r2SCAN with HSE06 band edges predicts that Sc on B's site in cubic BAs (F-43m) (remark: not converged with the cell's size; less sure for a partly filled d or f shell; a charge may not be stable) has a double donor level (+2/+1) above Ev of 0.06 eV and a double donor level (+2/+1) below Ec of 1.77 eV.
HSE06 predicts that La on Zr's site in ZrSiO4 (I41/amd) (charge 0, spin 1/2, about C1 symmetry, nucleus: O with 1 Si at 1.65 Å and 1 Zr at 2.11 Å, with the most spin) (remark: the defect's images may have set the spin's place) has an oxygen-17 hyperfine interaction tensor eigenvalue closest to zero of 33.4 MHz, a ¹⁷O A-tensor eigenvalue of intermediate magnitude of 34.4 MHz, an oxygen-17 hyperfine interaction tensor eigenvalue farthest from zero of -238 MHz and a core correction A1c to the ¹⁷O Fermi-contact hyperfine coupling of 76.7 MHz.
r²SCAN gives one P atom captured by the Ti monovacancy in TiC (No. 225) (4 C neighboring P, with off-lattice displacement of host C) a d_min(P-C) of 1.76 Å, a P–vacancy distance (vacancy on the nearest ideal Ti site) of 0.68 Å and a shortest P–V_C distance of 2.6 Å.
r2SCAN+rVV10 predicts that the band of the symmetric C-H stretch of CH3 bonded to Si (5 modes per cell) at the reacting site after the step O-H* + SiMe3(NMe2) → O-SiMe3* + HNMe2 on α-cristobalite SiO2(101) surface with 2.4 trimethylsiloxy and 2.4 OH groups per nm² (cell area 1.6 nm²) (remark: such values missed their lab check in r2SCAN+rVV10; one of several forms of this termination; the product may have lower forms) has a lowest harmonic frequency in the band of 3008 cm-1, a ν̃_harm of the band's highest-wavenumber component of 3028 cm-1, a harmonic vibrational frequency for an electric field normal to the surface of 3022 cm-1 and a harmonic IR band position for light polarized parallel to the surface of 3017 cm-1.
DD-r2SCAN gives a H_i-Zr_Sc pair in cubic Sc2O3 (lowest-energy configuration for each charge state) (remark: not checked against measurements) a lowest principal elastic dipole moment at charge 0 (positive sign: defect expands the lattice) of 3.5 eV, a P2 (q = 0), elastic dipole tensor eigenvalue with P1 ≤ P2 ≤ P3 (positive for expansion) of 4.4 eV and a largest eigenvalue of the defect force-dipole tensor at charge 0 (positive when the defect expands the lattice) of 6.4 eV.
r²SCAN gives an O atom (bonded to 3 Ga at 1.87 to 2.09 Å) in amorphous InGaO_x (In/Ga = 1/2) (pristine structure from quench run 4) (remark: such values missed their lab check; a learned potential made the glass) a ¹⁷O C_Q of 3.66 MHz and a quadrupolar asymmetry of 0.72.
RPBE//rev-vdW-DF2 predicts that the reaction Ni(CH3CH(CH3)NCHCHNC(CH3)CH3)* → Ni* + CH3CH(CH3)NCHCHNC(CH3)CH3* on Ni/Si-terminated NiSi(010) (axes b < a < c) (remark: may include a sideways shift of the top layer, which this method favours; only an estimate, as no saddle converged) has a forward barrier Ea,fwd, referenced to the adsorbed reactant of 0.81 eV.
ωB97M-V/C-PCM//B3LYP-D4 predicts that the aqueous cleavage of the Si-Si bond of SiF2-Si on an edge of a ten-atom cage cut from silicon and capped with H, as on a (100) face (a cluster model of silicon) by acid hydrolysis with H3O⁺ (3 further explicit waters, etchant at 1 mol/L, associative path) (remark: this method missed its lab check; in ωB97M-V/SMD it lies below a neighboring minimum, so is no barrier from that side; probably too high, as the hydronium must stay beside the bond) has a TS2 free energy referenced to the free reactants (H-transfer step, T = 25 °C) of 101.1 kJ/mol and a ΔG(TS4) vs. separated reactants (H transfer, 25 °C) of 142.8 kJ/mol.
LAK on r2SCAN geometries gives an O atom (bonded to 2 Ga and 1 Zn; 2.85 Å from the defect) at an O vacancy (charge 0; the missing O was bonded to 1 Ga and 2 Zn; nearest metals Ga at 1.4 Å, Zn at 1.5 Å, Zn at 1.8 Å, Ga at 3.3 Å and Ga at 3.4 Å) in amorphous GaZnO_x (Ga/Zn = 1/1) (remark: such values missed their lab check; a learned potential made the glass; the sign means little, as η is near 1) a ¹⁷O C_Q of 4.00 MHz.
r2SCAN on HSE06 geometries gives Tc_Ti in rutile TiO2 (charge +2, spin 1/2, about C2 symmetry, nucleus: O with 3 Ti at 1.93 to 1.97 Å, 5.45 Å from the atom with the most spin, mean of 4 alike) an oxygen-17 quadrupole coupling constant (QCC) of 1.36 MHz and a spin density integrated over the atom's Voronoi cell of 0.001 electrons.
r2SCAN+rVV10 gives the band of the antisymmetric Si-C stretch of CH3 bonded to Si (mixed with the rock of CH3 bonded to Si; 2 modes per cell) at the reacting site after the step O-H* + SiMe3(NMe2) → O-SiMe3* + HNMe2 on amorphous HfO2 with 6.7 OH per nm² (1.2 nm² cell) (remark: such values missed their lab check in r2SCAN+rVV10; one small patch, and a learned potential made the glass; the product may have lower forms) an intensity-weighted centroid of the harmonic frequencies of 677 cm-1 and a harmonic freq. (deuterated, H → D) of 553 cm-1.
r²SCAN predicts that Pca2₁ Hf0.5Zr0.5O2 with 6.25% Mg on cation sites, compensated by vacancies on 3.12% of O sites (εxx = εyy = 0% referred to the polar phase's (111) plane, this phase's own lowest-energy orientation, one SQS realization, Hf15Zr15Mg2O62) (remark: not checked against measurements) has a calculated energy gap (counting any defect levels) of 4.3 eV.
PBEsol predicts that a V_Al-Hf_Al pair in AlAs (at the global minimum of its migration energy profile) (remark: not checked against measurements) has a lowest principal elastic dipole moment at charge -2 and EF = Ev (positive sign: defect expands the lattice) of -9.4 eV, an intermediate principal value of the elastic dipole tensor (positive = expansive) for charge state -2, Fermi level at the VBM of -5.6 eV and a largest eigenvalue of the defect force-dipole tensor at charge -2, with the Fermi level at the valence band edge (positive when the defect expands the lattice) of -3.7 eV.
r2SCAN with half a core hole predicts that an O atom (neighbours Ga at 1.81 Å (which has 4 O), Ga at 1.86 Å (4 O), In at 2.12 Å (6 O); 2.06 Å from the defect) at an O vacancy (charge +2; the missing O was bonded to 1 In and 2 Ga; nearest metals Ga at 2.3 Å, Ga at 2.4 Å, In at 2.6 Å, Zn at 2.8 Å and Ga at 3.1 Å) in amorphous In-Ga-Zn-O (In:Ga:Zn = 2:3:1) (broadening of 1 eV, energy axis shifted so the ZnO peak matches experiment) (remark: such values missed their lab check; a learned potential made the glass; includes a lasting rearrangement of the glass) has an O K-edge absorption onset at a cross section of 0.25 Mb of 532.96 eV, a normalized first moment of the O K-edge XAS spectrum over 528–548 eV of 539.19 eV, an energy of the 1st of 3 peaks in the oxygen K-edge X-ray absorption spectrum of 535.5 eV, an O K-edge XAS peak position (peak 2 of 3) of 540.0 eV and an O K-edge XAS peak energy E_peak (3rd of 3) of 543.9 eV.
ωB97M-V/SMD//B3LYP-D4 gives Si–O bond cleavage in Si(OH)3-OHf(OH)3 (hafnium silicate cluster model) by H3PO4 in aqueous solution (extra explicit waters: 3, etchant: 1 M, mechanism: associative) (remark: this method missed its lab check; includes the metal's uptake of water; the metal may hold too few waters; forms with a further bridge, which can be much lower, were left out) a ΔE_elec of TS1 (Si–O formation, H transfer) vs. separated reactants of -104.7 kJ/mol, a ΔEel (separated reactants → INT1 adduct) of -120.9 kJ/mol, a relative electronic energy of TS2 (H transfer, separated reactants as zero) of -98.9 kJ/mol, a relative electronic energy of the second intermediate (adduct, separated reactants set to zero) of -111.6 kJ/mol and an electronic energy of the hydrogen-transfer transition state (TS3) referenced to the infinitely separated reactants of -108.4 kJ/mol.
TASK predicts that near-interface V_Ga, fully strained (pseudomorphic) Al0.25Ga0.75N on GaN(0001) (interface 1: Ga-polar GaN(0001) against Al0.25Ga0.75N, site 3.6 Å into GaN with 4 N neighbours) (remark: one site in one model; shallow levels aren't counted; the defect moves or rebonds away from this site) has a thermodynamically stable charge state for EF at the GaN valence band maximum of 3 e and a stable charge q at the GaN conduction-band edge Fermi level position of -3 e.
harmonic transition-state theory on r2SCAN+rVV10//rev-vdW-DF2 predicts that CH3OH* → CH2OH* + H* on Ru(0001) precovered with 2.0 CH2CHCHCH2/nm² (surface cell area 1.02 nm²) (remark: the same calculation in rev-vdW-DF2 missed its lab check on clean surfaces' barriers) has a log10 of the forward rate coefficient in s⁻¹ at 200 °C of 5.9, a log10 of the forward rate coefficient in s⁻¹ at 300 °C of 7.0, a log10 of the forward rate coefficient in s⁻¹ at 400 °C of 7.8 and a log10 of the reverse rate constant in s⁻¹ at 300 °C, per site at unit coverages of 4.4.
r2SCAN+rVV10 predicts that SF6 on an initially clean (100) surface of Si0.5Ge0.5 with tilted (buckled) dimers in a p(2×2) arrangement (intact molecule, surface coverage 0.82 nm^-2) (remark: one random arrangement of the alloy; at best metastable, as a reacted form is lower in r2SCAN+rVV10) has a shortest adsorbate-surface F(ads)···Si(surf) contact (non-bonded) of 3.28 Å and a largest change in S–F bond distance upon adsorption of 0.007 Å.
optB88-vdW on rev-vdW-DF2 geometries predicts that an ordered monolayer of the sulfonic acid C12H26O3S (R-SO3H → RSO3* + ½ H2, R = dodecyl) on bare (111)-oriented platinum surface (packing density 5 molecules/nm², 1 per supercell) (remark: not checked against measurements; noisy by about 0.05 eV) has a bare-substrate work function of 5.99 eV.
RPBE//rev-vdW-DF2 predicts that SiH3CH3* → CH3* + SiH3* on tetragonal MoSi2(112) (Si-terminated) with 8.1 Cl/nm² preadsorbed (surface cell area 1.24 nm²) (remark: the layer has a lower arrangement that the search missed; the surface itself rearranges; the layer rearranges into a higher form than its reference, and a lower one may exist; may include a further rebuilding of the surface) has an apparent activation energy relative to the gas-phase reactant of 3.75 eV and a transition-state destabilisation relative to the clean surface, both energies referenced to the gas (positive = less stable) of 2.13 eV.
HSE06 on r2SCAN geometries predicts that an O atom (bonded to 3 In at 2.06 to 2.11 Å) in amorphous In-Ga-Zn oxide (In:Ga:Zn = 4:1:1) (defect-free, quenched sample 5) (remark: such values missed their lab check; a learned potential made the glass) has a ¹⁷O C_Q of 5.71 MHz.
DD-r2SCAN predicts that Co_Si in sinoite (Si2N2O) (total magnetization (μB): 5 for q = 0, 4 for q = -1) (remark: such values missed their lab check) has a vertical emission energy for radiative electron capture at charge state 0 of 5.49 eV, a vertical photoionisation energy for electron release from charge state -1 of 6.98 eV, a vertical emission energy for recombination of a valence band hole with the defect in charge state -1 of 1.07 eV and a vertical absorption energy for exciting a valence band electron to the defect at charge 0 of 2.56 eV.
PBEsol gives an electrically neutral 180° domain boundary in a monolayer of SiSe in the SnS structure type (inter-row starting position, two domain walls per 10 cells) (remark: not checked against measurements; the wall may be at a saddle, and functionals differ widely) a DW thickness via the steepest gradient between neighboring rows of 8.7 Å and a maximum polar displacement between domain walls normalized to the single-domain value of 0.90.
r²SCAN predicts that C-site Ge impurity at the 30-degree Shockley partial dislocation in C (No. 227) (Burgers vector 1/6⟨112⟩, line along ⟨110⟩, glide plane (111), core structure: glide set, with its core atoms paired along the line, one defect per 10.1 Å of line) has a shortest bond length of Ge at the dislocation core in the 0 charge state of 1.76 Å, a Löwdin atomic charge of Ge at the dislocation core (defect charge state 0) of 1.02 e, a distance of the lowest-energy site from the dislocation core centre, charge state 0 of 1.8 Å and an excess Voronoi volume of its most stable site in the clean dislocation core, for charge state 0 of 8.4 %.
DD-RSH-CAM predicts that Co_i in MgAl2O4 spinel (No. 227) (remark: a lower state may be missing; less sure for a partly filled d or f shell; the host's gap may be too wide; this method missed its lab check) has a triple donor level (+3/+2) above Ev of 1.99 eV, a triple donor level (+3/+2) below Ec of 7.25 eV, a double donor level (+2/+1) above Ev of 6.36 eV and a double donor level (+2/+1) below Ec of 2.88 eV.
optB86b-vdW gives a bilayer of GaSe-type Ga2SeTe (Se-Ga-Ga-Te from the bottom) on SnSe2 sliding from AbC AccA to AbC BaaB stacking (site letters run upward, cations lowercase and anions uppercase, layers constrained to equal in-plane lattice constants) (remark: not checked against measurements; rough, as the gap is nearly or fully closed; sensitive to the choice of valence shells) an interlayer binding energy (in AbC AccA stacking) of 19.29 meV/Å², a sliding energy barrier per cell from AbC AccA stacking of 18.19 meV per unit cell, an areal sliding barrier from AbC AccA stacking of 1.393 meV Å⁻², a sliding energy barrier per cell from AbC BaaB stacking of 18.14 meV per unit cell and a maximum restoring shear stress on sliding out of AbC AccA stacking of 296 MPa.
transition-state theory with Eckart tunneling on PW6B95-D3(BJ)//ωB97X-D3(BJ) predicts that the gas-phase oxidative addition RhCl3 + H2O → RhH(OH)Cl3 (remark: the same calculation in ωB97M-V missed its lab check on rates; a ground state's spin is unsure; needs a change of spin, so may be far slower; may be far slower at low pressure; a path in another spin may be far faster) has a log₁₀ k∞ at 100 °C (triplet PES, k∞ in cm³ molec⁻¹ s⁻¹) of -30.9, a log₁₀ k∞ at 200 °C (triplet PES, k∞ in cm³ molec⁻¹ s⁻¹) of -27.0, a log₁₀ k∞ at 300 °C (triplet PES, k∞ in cm³ molec⁻¹ s⁻¹) of -24.5 and a log₁₀ k∞ at 400 °C (triplet PES, k∞ in cm³ molec⁻¹ s⁻¹) of -22.6.
r2SCAN ΔSCF predicts that an In atom (neighbours O at 2.11, 2.16, 2.18, 2.18 and 2.37 Å; H at 1.83 Å; nearest metal Zn at 3.09 Å; 1.83 Å from the defect) at interstitial H (charge -1; as H on metal; nearest metals In at 1.8 Å, Ga at 2.2 Å, Zn at 2.6 Å, Zn at 2.7 Å and Ga at 2.9 Å) in amorphous In-Ga-Zn-O (In:Ga:Zn = 5:1:6) (remark: not checked against measurements; a learned potential made the glass; usually not the lowest form at this charge; without the cell's charged background, about 0.2 eV higher per unit of positive charge) has a ΔBE(In 3d) relative to the In mean in the defect-free film of -0.16 eV.
PBE0-D3(BJ)/SMD//B3LYP-D4 gives the aqueous cleavage of the Si-H bond of Si(SiH3)3-H (a cluster model of silicon) by OH⁻ (1 further explicit water, etchant at 1 mol/L, an alternative to the lowest path found, associative path) (remark: this method missed its lab check; with so few waters the barrier may be far off) an activation free energy at 25 °C (largest rise from the reactants or any earlier minimum) of 56.5 kJ/mol.
HSE06 gives Zn_Al near the a-Al2O3/a-InGa3Zn2O8 interface (interface 2, depth 1.3 Å into a-Al2O3, 4 oxygen neighbors) (remark: one site in one model; a charge may be bound only by the small cell; this method missed its lab check) a 0/-1 trap level above the valence band edge of amorphous InGa3Zn2O8 of 1.00 eV, a separation between the amorphous InGa3Zn2O8 conduction-band edge and the 0/-1 trap level, EC − Et of 1.86 eV, a 0/-1 trap level above the valence band edge of amorphous Al2O3 of 0.65 eV and a separation between the amorphous Al2O3 conduction-band edge and the 0/-1 trap level, EC − Et of 4.79 eV.
PBEsol gives Si-substituted Pca2₁ Hf0.25Zr0.75O2, 6.25% of cation sites (fully relaxed, one Zr23Hf7Si2O64 special quasirandom structure (SQS), single-domain, x_1 along the long axis and x_3 along P, with P referenced to fluorite) (remark: not checked against measurements; a more distorted form of the stress-free polar phase is lower) a C44 of 74 GPa, a C55 of 44 GPa and a C66 of 91 GPa.
r²SCAN predicts that an O atom (neighbours In at 2.08 Å (which has 5 O), In at 2.09 Å (5 O), Zn at 2.18 Å (5 O), In at 2.38 Å (5 O); 1.88 Å from the defect) at an O vacancy (charge +2; the missing O was bonded to 2 In and 1 Zn; nearest metals Zn at 2.3 Å, In at 2.3 Å, In at 2.5 Å, Zn at 3.0 Å and Zn at 3.1 Å) in amorphous InZnO_x (In/Zn = 5/1) (remark: not checked against measurements; a learned potential made the glass; without the cell's charged background, about 0.2 eV higher per unit of positive charge; with the core hole its sign may differ) has a ΔEB(O 1s, initial state) with respect to the pristine-film O average of 0.68 eV and an O 1s binding energy shift in the initial-state approximation, relative to the same atom without the defect of 1.08 eV.